DFT results

the reactant complex of the gas-phase ligand exchange SiH3I + AlH3 → SiH4 + AlH2I, singlet
functional: ωB97X-D3(BJ)
length of the Si–I bond that is cleaved in the reaction: 2.46 Å
Si-I Mayer bond order (bond broken by the reaction): 1.03
length of the Al–H bond that is cleaved in the reaction: 1.60 Å
Al-H Mayer bond order (bond broken by the reaction): 0.91
r_Si–H (bond formed during the reaction): 2.93 Å
Mayer bond order of the Si–H bond formed in the reaction: 0.04